Calculated properties

At the ωB97M-V//ωB97X-D3(BJ) level, gaseous RhCp2 (name: bis(cyclopentadienyl)rhodium) shows a C 2p share of the orbital emptied by vertical ionization of 53 %, a Rh 4d share of the orbital emptied by vertical ionization of 46 % and a root-mean-square radius of the orbital emptied by vertical ionization of 2.0 Å.
At the ωB97M-V//ωB97X-D3(BJ) level, gaseous ZrF4(C2H4) (name: (ethylene)tetrafluorozirconium) shows a C 2p share of the orbital emptied by vertical ionization of 85 %, a F 2p share of the orbital emptied by vertical ionization of 10 %, a share of the orbital emptied by vertical ionization that lies outside the free atoms' occupied shells of 4 % and a root-mean-square radius of the orbital emptied by vertical ionization of 1.6 Å.
According to ωB97M-V//ωB97X-D3(BJ), gaseous TaCl5(py) (name: pentachloro(pyridine)tantalum) has a C 2p share of the orbital emptied by vertical ionization of 86 %, a Cl 3p share of the orbital emptied by vertical ionization of 12 % and a root-mean-square radius of the orbital emptied by vertical ionization of 2.1 Å.
At the ωB97M-V//ωB97X-D3(BJ) level, gaseous C6F5 (name: pentafluorophenyl radical) (remark: spin-contaminated) shows a C 2p share of the orbital emptied by vertical ionization of 72 %, a F 2p share of the orbital emptied by vertical ionization of 24 %, a share of the orbital emptied by vertical ionization that lies outside the free atoms' occupied shells of 5 % and a root-mean-square radius of the orbital emptied by vertical ionization of 1.9 Å.
According to ωB97M-V//ωB97X-D3(BJ), gaseous allyl (name: allyl radical) has a C 2p share of the orbital emptied by vertical ionization of 100 % and a root-mean-square radius of the orbital emptied by vertical ionization of 1.7 Å.
At the ωB97M-V//ωB97X-D3(BJ) level, gaseous C2F3Cl (name: chlorotrifluoroethylene) shows a C 2p share of the orbital emptied by vertical ionization of 48 %, a F 2p share of the orbital emptied by vertical ionization of 24 %, a Cl 3p share of the orbital emptied by vertical ionization of 21 %, a share of the orbital emptied by vertical ionization that lies outside the free atoms' occupied shells of 7 % and a root-mean-square radius of the orbital emptied by vertical ionization of 1.6 Å.
At the ωB97M-V//ωB97X-D3(BJ) level, gaseous ZnEt(nBu) (name: butyl(ethyl)zinc) shows a C 2p share of the orbital emptied by vertical ionization of 80 %, a H 1s share of the orbital emptied by vertical ionization of 11 %, a C 2s share of the orbital emptied by vertical ionization of 5 %, a share of the orbital emptied by vertical ionization that lies outside the free atoms' occupied shells of 4 % and a root-mean-square radius of the orbital emptied by vertical ionization of 2.3 Å.
At the ωB97M-V//ωB97X-D3(BJ) level, gaseous Ga(C5Me5)Me (name: methyl(pentamethylcyclopentadienyl)gallium) shows a C 2p share of the orbital emptied by vertical ionization of 37 %, a Ga 4s share of the orbital emptied by vertical ionization of 33 %, a Ga 4p share of the orbital emptied by vertical ionization of 19 %, a C 2s share of the orbital emptied by vertical ionization of 4 % and a root-mean-square radius of the orbital emptied by vertical ionization of 2.2 Å.
According to ωB97M-V//ωB97X-D3(BJ), gaseous CF2=CH (name: 2,2-difluorovinyl radical) has a C 2p share of the orbital emptied by vertical ionization of 73 %, a F 2p share of the orbital emptied by vertical ionization of 21 %, a share of the orbital emptied by vertical ionization that lies outside the free atoms' occupied shells of 6 % and a root-mean-square radius of the orbital emptied by vertical ionization of 1.3 Å.
According to ωB97M-V//ωB97X-D3(BJ), gaseous C2F5CH=CH2 (name: 3,3,4,4,4-pentafluoro-1-butene) has a C 2p share of the orbital emptied by vertical ionization of 91 % and a root-mean-square radius of the orbital emptied by vertical ionization of 1.4 Å.
At the ωB97M-V//ωB97X-D3(BJ) level, gaseous Ir(MeCp)(C4H6) (name: (butadiene)(methylcyclopentadienyl)iridium) shows a C 2p share of the orbital emptied by vertical ionization of 48 %, a Ir 5d share of the orbital emptied by vertical ionization of 44 %, a H 1s share of the orbital emptied by vertical ionization of 5 % and a root-mean-square radius of the orbital emptied by vertical ionization of 1.9 Å.
At the ωB97M-V//ωB97X-D3(BJ) level, gaseous Hf(vinyl)(OMe)3 (name: trimethoxo(vinyl)hafnium) shows a C 2p share of the orbital emptied by vertical ionization of 57 %, a H 1s share of the orbital emptied by vertical ionization of 16 %, a Hf 5d share of the orbital emptied by vertical ionization of 8 %, a O 2p share of the orbital emptied by vertical ionization of 5 %, a C 2s share of the orbital emptied by vertical ionization of 5 % and a Hf 6s share of the orbital emptied by vertical ionization of 4 %.
According to ωB97M-V//ωB97X-D3(BJ), gaseous InMe2(OAc) (name: (acetato)dimethylindium) has a C 2p share of the orbital emptied by vertical ionization of 78 %, a In 5p share of the orbital emptied by vertical ionization of 10 %, a H 1s share of the orbital emptied by vertical ionization of 5 % and a root-mean-square radius of the orbital emptied by vertical ionization of 2.1 Å.
At the ωB97M-V//ωB97X-D3(BJ) level, gaseous ZnMe(SiMe3) (name: methyl(trimethylsilyl)zinc) shows a C 2p share of the orbital emptied by vertical ionization of 37 %, a Si 3p share of the orbital emptied by vertical ionization of 36 %, a H 1s share of the orbital emptied by vertical ionization of 7 %, a Si 3s share of the orbital emptied by vertical ionization of 4 %, a Zn 4s share of the orbital emptied by vertical ionization of 4 % and a C 2s share of the orbital emptied by vertical ionization of 4 %.
According to ωB97M-V//ωB97X-D3(BJ), gaseous C2F (name: fluoroethynyl radical) has a C 2p share of the orbital emptied by vertical ionization of 82 %, a F 2p share of the orbital emptied by vertical ionization of 11 %, a share of the orbital emptied by vertical ionization that lies outside the free atoms' occupied shells of 6 % and a root-mean-square radius of the orbital emptied by vertical ionization of 1.2 Å.
According to ωB97M-V//ωB97X-D3(BJ), gaseous IrCp(CO)(SMe2) (name: carbonyl(cyclopentadienyl)(dimethyl sulfide)iridium) has a C 2p share of the orbital emptied by vertical ionization of 47 %, a Ir 5d share of the orbital emptied by vertical ionization of 38 %, a O 2p share of the orbital emptied by vertical ionization of 8 %, a share of the orbital emptied by vertical ionization that lies outside the free atoms' occupied shells of 4 % and a root-mean-square radius of the orbital emptied by vertical ionization of 2.1 Å.
According to ωB97M-V//ωB97X-D3(BJ), gaseous ZnMe2(OMe2) (name: (dimethyl ether)dimethylzinc) has a C 2p share of the orbital emptied by vertical ionization of 86 %, a C 2s share of the orbital emptied by vertical ionization of 7 %, a share of the orbital emptied by vertical ionization that lies outside the free atoms' occupied shells of 5 % and a root-mean-square radius of the orbital emptied by vertical ionization of 2.0 Å.
At the ωB97M-V//ωB97X-D3(BJ) level, gaseous [AlMe2(OiPr)]2 (name: isopropoxodimethylaluminium dimer) shows a C 2p share of the orbital emptied by vertical ionization of 69 %, a O 2p share of the orbital emptied by vertical ionization of 14 %, a C 2s share of the orbital emptied by vertical ionization of 6 %, a H 1s share of the orbital emptied by vertical ionization of 5 % and a root-mean-square radius of the orbital emptied by vertical ionization of 2.8 Å.
At the ωB97M-V//ωB97X-D3(BJ) level, gaseous LaEtCl2 (name: dichloro(ethyl)lanthanum) shows a C 2p share of the orbital emptied by vertical ionization of 66 %, a La 5d share of the orbital emptied by vertical ionization of 15 %, a H 1s share of the orbital emptied by vertical ionization of 7 % and a root-mean-square radius of the orbital emptied by vertical ionization of 1.6 Å.
According to ωB97M-V//ωB97X-D3(BJ), gaseous HfMeCl3 (name: trichloro(methyl)hafnium) has a C 2p share of the orbital emptied by vertical ionization of 68 %, a Hf 5d share of the orbital emptied by vertical ionization of 14 %, a H 1s share of the orbital emptied by vertical ionization of 4 % and a root-mean-square radius of the orbital emptied by vertical ionization of 1.4 Å.
At the ωB97M-V//ωB97X-D3(BJ) level, gaseous ZnCp2 (name: bis(cyclopentadienyl)zinc) shows a C 2p share of the orbital emptied by vertical ionization of 98 % and a root-mean-square radius of the orbital emptied by vertical ionization of 2.0 Å.
At the ωB97M-V//ωB97X-D3(BJ) level, gaseous NiCpF (name: (cyclopentadienyl)fluoronickel) (remark: spin-contaminated) shows a C 2p share of the orbital emptied by vertical ionization of 85 %, a Ni 3d share of the orbital emptied by vertical ionization of 11 % and a root-mean-square radius of the orbital emptied by vertical ionization of 1.8 Å.
At the ωB97M-V//ωB97X-D3(BJ) level, gaseous RhCp(CO)(NCMe) (name: (acetonitrile)(carbonyl)(cyclopentadienyl)rhodium) shows a C 2p share of the orbital emptied by vertical ionization of 47 %, a Rh 4d share of the orbital emptied by vertical ionization of 46 %, a O 2p share of the orbital emptied by vertical ionization of 4 % and a root-mean-square radius of the orbital emptied by vertical ionization of 2.0 Å.
According to ωB97M-V//ωB97X-D3(BJ), gaseous InMe2Et (name: ethyldimethylindium) has a C 2p share of the orbital emptied by vertical ionization of 72 %, a H 1s share of the orbital emptied by vertical ionization of 11 %, a In 5p share of the orbital emptied by vertical ionization of 10 % and a root-mean-square radius of the orbital emptied by vertical ionization of 2.1 Å.